DFT results

1. bare (110) surface of GaAs, etch step COF2(g) → COF (on 1 As) + F (on 1 Ga) (COF2 breaking its C-F bond), simulation cell of 1.35 nm²: r2SCAN+rVV10 (remark: the saddle covers only a later part of the step; charges from the smooth valence density) partial charge (Bader) on the reacting gallium at the transition state 0.83 e, partial charge (Bader) on the reacting arsenic at the transition state -0.32 e, partial charge (Bader) on the reacting carbon at the transition state 1.66 e, partial charge (Bader) on the reacting fluorine at the transition state -0.65 e